First-principles data

Within r2SCAN + transition-state theory with r2SCAN vibrations, the W vacancy on Si/W-terminated C11b WSi2(103) (ideal cut) (remark: this method missed its lab check on pure metals' adatoms; a lower path may exist; may not be converged with the cell's size; uses lower magnetic states in which it wasn't relaxed; this ideal face wouldn't be stable in equilibrium) is found to have a log10 of the surface-defect hopping diffusivity in cm²/s at 300 °C, parallel to [010] of -27.2.